1. otherwise clean Si(001) 2×1, reaction CH3* → CH2* + H* (decomposition of an adsorbed fragment; the group's H moves to a surface Si atom that is bonded to its site, and its C atom bonds to a surface Si atom that is bonded to its site) at neighbouring atoms of two dimers in one row (Si-CH3 and Si-H), A_cell = 2.36 nm²: rev-vdW-DF2//r²SCAN+rVV10 (remark: r2SCAN+rVV10 missed its lab check on barriers; a state with two lone dangling bonds may have a lower, spin-polarized form) E_a 1.67 eV, reverse activation barrier E_a,r 1.41 eV
2. amorphous Al2O3 surface with an OH density of 7.2 nm⁻², reaction O-H* + WF6 → O-WF5* + HF (first ligand exchange), in-plane supercell area 1.11 nm²: ωB97M-V//r²SCAN+rVV10 (remark: r2SCAN+rVV10 missed its lab check on barriers; one patch of a glass that a learned potential made; other bonds change too) activation barrier from the adsorbed state 0.41 eV, transition-state energy relative to the separated reactants -1.01 eV, backward barrier from the adsorbed products 0.44 eV, effective energy barrier including the desorption step (largest climb from any state to any later state) 0.53 eV
3. hydroxylated monoclinic HfO2(001), with 7.6 bridging OH per nm², reaction O-H* + (O)2SiCl2* → (O)3SiCl* + HCl (later ligand exchange; following O-H* + SiCl4 → O-SiCl3* + HCl and then O-H* + O-SiCl3* → (O)2SiCl2* + HCl; the grafted Si is bonded to three O of the surface), A_cell = 1.06 nm²: RPBE//r²SCAN+rVV10 (remark: r2SCAN+rVV10 missed its lab check on barriers; the products lie above the transition state; the saddle covers only part of the step; the saddle may be that of another motion) E_a 0.88 eV, overall E_a (max. rise from any state to a later state, incl. desorption) 1.32 eV
4. hydroxylated monoclinic ZrO2(-111), with 4.5 bridging OH per nm², reaction O-H* + Zr(MeCp)2Me(OMe) → O-Zr(MeCp)2(OMe)* + CH4 (first ligand exchange), 1.33 nm² cell: rev-vdW-DF2//r²SCAN+rVV10 (remark: r2SCAN+rVV10 missed its lab check on barriers) E_a (from the adsorbed state) 0.58 eV, transition-state energy relative to the separated reactants -0.86 eV, backward activation energy from the adsorbed product complex 1.87 eV, overall E_a (max. rise from any state to a later state, incl. desorption) 0.58 eV